Within HSE06-D3(BJ)//r2SCAN+rVV10, the etch step (*Si)3Si• + CH3Cl(g) → (*Si)3SiCl + CH3(g) (the dangling bond taking Cl from CH3Cl) on Si(111) surface with each topmost Si atom bonded to one H atom (computational cell spanning 1.15 nm² in the surface plane) (remark: its k-points omit Γ, so the gap may be too wide) is found to have a theoretical initial thin-slab band gap including surface states of 1.49 eV, an energy of the highest occupied state of the initial slab, referenced to vacuum of -5.30 eV, a position of the slab's lowest empty level prior to reaction, with the vacuum level set to zero of -3.80 eV, a theoretical electronic gap of the thin slab model at the TS geometry, counting surface states of 1.36 eV, a theoretical band gap Eg of the thin slab after reaction (surface states included, any gas-phase product removed) of 1.85 eV and a vacuum-aligned highest occupied level of the product slab, free of gaseous products of -5.50 eV.